Computed values

[PET-OMat-S (machine-learned potential)] PtSSe in R3m, R3m order with 12% unlike pairs (remark: doubtful: it includes the strain energy of another functional's geometry): total energy with respect to the R-3m configuration with 25% unlike-atom pairs = -3.359 meV per atom
[DFT-r2SCAN] ordered PbS₀.₅Te₀.₅ in R3m, rhombohedral, R3m order with 38% unlike pairs: total energy with respect to the R-3m configuration with 25% unlike-atom pairs = -0.371 meV per atom